At the r2SCAN with semicore states level, an O atom (bonded to 3 In at 2.08 to 2.14 Å) in amorphous phase of In-Ga-Zn-O with 2:1:1 cation stoichiometry (defect-free, quenched sample 1) (remark: such values missed their lab check; a learned potential made the glass) shows a ¹⁷O quadrupolar coupling constant C_Q of 5.42 MHz.
According to HSE06 on r2SCAN geometries, an O atom (bonded to 2 Ga and 1 Zn at 1.86 to 1.99 Å) in a-GaZnO (Ga:Zn = 1:1) (defect-free, quenched sample 2) (remark: such values missed their lab check; a learned potential made the glass) has a ¹⁷O quadrupolar coupling constant C_Q of 5.07 MHz.
At the r²SCAN level, an O atom (of a hydroxyl; neighbours Ga at 1.99 Å (which has 4 O), In at 2.24 Å (6 O), In at 2.25 Å (6 O); H at 0.988 Å; 0.99 Å from the defect) at interstitial H (charge +1; as a hydroxyl; nearest metals In at 2.6 Å, Ga at 2.6 Å, In at 2.7 Å, Ga at 2.7 Å and Ga at 3.0 Å) in amorphous phase of In-Ga-Zn-O with 2:2:1 cation stoichiometry (remark: such values missed their lab check; a learned potential made the glass) shows a ¹⁷O quadrupolar coupling constant C_Q of -5.20 MHz and a quadrupole asymmetry parameter η of 0.28.
According to LAK on r2SCAN geometries, an O atom (bonded to 4 In; 2.77 Å from the defect) at interstitial H (charge -1; as a hydroxyl; nearest metals In at 2.5 Å, In at 2.5 Å, In at 2.8 Å, In at 3.0 Å and In at 3.1 Å) in a-InGaO (In:Ga = 3:1) (remark: such values missed their lab check; a learned potential made the glass; it may ionize in a larger cell; metals trap two of the electrons, and in HSE06 such forms are almost never as stable as charge +1; includes a lasting rearrangement of the glass) has a ¹⁷O quadrupolar coupling constant C_Q of -2.16 MHz.
According to r²SCAN, an O atom (bonded to 2 In and 2 Zn; 2.94 Å from the defect) at an O vacancy (charge 0; the missing O was bonded to 1 In, 1 Ga and 1 Zn; nearest metals In at 1.8 Å, Zn at 1.9 Å, Ga at 2.3 Å, In at 2.9 Å and In at 3.5 Å) in a-InGaZnO4 (remark: such values missed their lab check; a learned potential made the glass) has a ¹⁷O quadrupolar coupling constant C_Q of -2.68 MHz and a quadrupole asymmetry parameter η of 0.85.
At the HSE06 on r2SCAN geometries level, an O atom (bonded to 3 Ga; 3.69 Å from the defect) at interstitial H (charge +1; as a hydroxyl; nearest metals Ga at 2.3 Å, Ga at 2.4 Å, Ga at 2.5 Å, Ga at 2.8 Å and Ga at 3.4 Å) in a-InGaO (In:Ga = 1:5) (remark: such values missed their lab check; a learned potential made the glass; includes a lasting rearrangement of the glass) shows a ¹⁷O quadrupolar coupling constant C_Q of 6.27 MHz.
According to LAK on r2SCAN geometries, an O atom (bonded to 2 In, 1 Ga and 1 Zn; to 2 In and 1 Zn without the defect; 3.60 Å from the defect) at interstitial H (charge -1; as a hydroxyl; nearest metals In at 2.3 Å, In at 2.5 Å, Zn at 2.5 Å, In at 2.6 Å and In at 2.8 Å) in amorphous phase of In-Ga-Zn-O with 4:2:3 cation stoichiometry (remark: such values missed their lab check; a learned potential made the glass; metals trap two of the electrons, and in HSE06 such forms are almost never as stable as charge +1) has a ¹⁷O quadrupolar coupling constant C_Q of 1.89 MHz.
According to LAK on r2SCAN geometries, an O atom (bonded to 2 In and 1 Ga; 3.85 Å from the defect) at interstitial H (charge -1; as H on metal; nearest metals In at 1.8 Å, Ga at 2.0 Å, Ga at 2.6 Å, Zn at 2.8 Å and In at 3.4 Å) in amorphous phase of In-Ga-Zn-O with 5:1:3 cation stoichiometry (remark: such values missed their lab check; a learned potential made the glass; usually not the lowest form at this charge) has a ¹⁷O quadrupolar coupling constant C_Q of 4.95 MHz.
According to r²SCAN, an O atom (bonded to 1 In, 1 Ga and 1 Zn; 3.57 Å from the defect) at interstitial H (charge -1; as H on metal; nearest metals In at 2.1 Å, In at 2.2 Å, In at 2.2 Å, In at 2.9 Å and Zn at 2.9 Å) in amorphous phase of In-Ga-Zn-O with 5:1:6 cation stoichiometry (remark: such values missed their lab check; a learned potential made the glass; usually not the lowest form at this charge) has a ¹⁷O quadrupolar coupling constant C_Q of 4.00 MHz and a quadrupole asymmetry parameter η of 0.74.
According to HSE06 on r2SCAN geometries, an O atom (bonded to 2 Ga and 1 Zn; 2.82 Å from the defect) at an O vacancy holding one H (charge -1; as H on metal; the missing O was bonded to 1 Ga and 3 Zn; nearest metals Ga at 1.7 Å, Zn at 2.0 Å, Zn at 2.7 Å, Zn at 3.1 Å and Zn at 3.2 Å) in amorphous phase of In-Ga-Zn-O with 1:3:6 cation stoichiometry (remark: such values missed their lab check; a learned potential made the glass; it may ionize in a larger cell; metals trap two of the electrons, and in HSE06 such forms are almost never as stable as charge +1) has a ¹⁷O quadrupolar coupling constant C_Q of 5.92 MHz.
At the r²SCAN level, an O atom (bonded to 1 In and 2 Ga; 3.18 Å from the defect) at an O vacancy (charge +2; the missing O was bonded to 4 Ga; nearest metals Ga at 2.1 Å, Ga at 2.1 Å, Ga at 2.1 Å, Ga at 2.2 Å and Ga at 3.3 Å) in amorphous In-Ga oxide (In:Ga = 1:2) (remark: such values missed their lab check; a learned potential made the glass) shows a ¹⁷O quadrupolar coupling constant C_Q of 5.74 MHz and a quadrupole asymmetry parameter η of 0.13.
According to r2SCAN with semicore states, an O atom (bonded to 4 In at 2.10 to 2.32 Å) (the higher in coupling of 2 such) in a-In2O3 (defect-free, quenched sample 3) (remark: such values missed their lab check; a learned potential made the glass) has a ¹⁷O quadrupolar coupling constant C_Q of 2.04 MHz.